Computed values

* S2 Se1 Te2 Zn5 [I-4m2], (100) surface plane, 6.1 Å thick film: HSE06 computed electronic band gap 2.14 eV
* Nb1 Sn1 Ta1 Te6 [Cm]: HSE06 computed electronic band gap 0.00 eV
* SnGeTe2 [Fdd2]: HSE06 computed electronic band gap 0.62 eV
* Co2 Mg1 Zr1 [Fm-3m]: HSE06 computed electronic band gap 0.00 eV
* In3Al2P4As [Imm2], (010) surface, 4.1 Å film: HISS computed electronic band gap 2.46 eV
* ScIrCoIn [F-43m], (110) surface, 8.9 Å film: HSE06 computed electronic band gap 0.00 eV
* Cd2 P2 Ra1 [P-3m1], (11-20) surface plane, 11.0 Å thick film: PBEsol computed electronic band gap 0.45 eV
* scheelite-type CsTcO4 [I41/a], (001) surface plane, 3.5 Å thick film: HSE06 (remark: doubtful) computed electronic band gap 5.54 eV
* Al1 Hf4 In1 Pt4 Sb2 [I-4]: rVV10 computed electronic band gap 0.91 eV
* Al1 Ca1 Ga1 Zn2, (100)-oriented slab, ~10 Å thick ({100} of the parent tetragonal lattice), outermost Al replaced by Cd: HSEsol computed electronic band gap 0.00 eV
* Au1 Bi2 F12 [P-1]: LDA computed electronic band gap 0.00 eV
* Pd1 Si1 Ti1 [Pnma], (010) surface plane, 3.7 Å thick film: HISS+SOC computed electronic band gap 0.00 eV
* Mo1 Zn3 [P63/mmc], (0001) surface plane, 15.5 Å thick film: PBEsol computed electronic band gap 0.00 eV
* Pt1 Si2 Y3 Zn3 [P-62m], (10-10) surface plane, 17.6 Å thick film: HSE06 computed electronic band gap 0.00 eV
* Sn1 Y2 Zn1 [P21/m], (010) surface plane, 6.3 Å thick film: HSE06 computed electronic band gap 0.00 eV
* Bi7Sb [R3m]: HSEsol computed electronic band gap 0.00 eV
* Au1 La2 Mg4 Ni1 [Amm2]: PBEsol computed electronic band gap 0.00 eV
* Cu1 Hf1 Pd2, (100)-oriented slab, ~8 Å thick ({110} of the parent tetragonal lattice), outermost Cu replaced by Ni: HSE06 computed electronic band gap 0.00 eV
* RbScTe2 [R-3m]: HISS computed electronic band gap 1.98 eV
* As1 Ga2 Sb1 [Cmmm]: HSE06 computed electronic band gap 0.72 eV; vs experiment: GaAs0.5Sb0.5 (alloy, F-43m): band gap = 0.81 eV
* Au1 C1 Nb2 [R3m]: HSE06 computed electronic band gap 0.00 eV
* wurtzite BP, (10-10) surface plane, 16.5 Å thick film: LDA computed electronic band gap 0.40 eV; vs experiment: bulk BP (adamantine, F-43m): band gap = 2.0 eV (300 K)
* Co2 Fe3 Pd1 [P4/mmm], (101) surface plane, 10.4 Å thick film: HSE06 computed electronic band gap 0.00 eV
* In1 Ir4 O14 Y3 [R-3m]: PBEsol computed electronic band gap 0.00 eV
* Pt1 Rh1 W1 [Imm2], (100) surface plane, 4.1 Å thick film: r2SCAN computed electronic band gap 0.00 eV
* O6 Pb2 Ti1 Zr1 [Pmm2]: PBEsol computed electronic band gap 2.29 eV
* Br4 I2 Rb2 Te1 [I4/m]: HSE06 computed electronic band gap 2.47 eV
* HgSbTeI [Cm], (010) surface, 10.6 Å film: TASK computed electronic band gap 1.41 eV
* Ca1 Ga2 N4 Si1 [I-42m]: HSE06 computed electronic band gap 3.13 eV
* H1 Na1 S1 [Pmc21]: GW (G0W0@HSE06) computed electronic band gap 5.98 eV
* Al1 Rb1 S2 [Ama2], (110) surface plane, 5.2 Å thick film: N12 computed electronic band gap 2.68 eV
* Al1 Si1 Sr1 Zn2 [I4mm], (100) surface plane, 10.6 Å thick film: HSE06 computed electronic band gap 0.00 eV